{"compound": "Al13MgNaTe20", "space_group": "P1", "system": "(10-1) surface plane", "method": "r2SCAN+rVV10", "specific surface energy [J m⁻²]": 0.35}
{"compound": "β-MnS", "method": "r²SCAN", "net magnetization [μ_B/atom]": 0.00}
{"compound": "ScBiO4", "space_group": "P-1", "method": "G0W0@r2SCAN, before the exciton", "calculated G0W0 band gap without excitonic effects [eV]": 2.29}
{"compound": "IrKS2", "space_group": "P-3m1", "system": "(0001) surface plane", "method": "r²SCAN", "remark": "may be polar", "specific surface energy [J m⁻²]": 1.21}
{"compound": "HfMgAc2Te6", "space_group": "P21/c", "method": "r2SCAN+rVV10", "ρ_calc [g/cm³]": 7.17, "energy relative to the most stable decomposition products [meV atom⁻¹]": 15, "cohesive energy per atom [eV atom⁻¹]": 4.57}
{"compound": "FeMgLaSrO6", "space_group": "P21/m", "method": "r2SCAN+rVV10", "ρ_calc [g/cm³]": 5.90, "energy relative to the most stable decomposition products [meV atom⁻¹]": -55, "cohesive energy per atom [eV atom⁻¹]": 5.80}
{"compound": "Ni3MnCr8", "space_group": "C2/m", "method": "r²SCAN", "average volume per atom [Å³ per atom]": 12.4}
{"compound": "Sc2SnO2", "space_group": "I4/mmm", "method": "r²SCAN", "average volume per atom [Å³ per atom]": 17.1}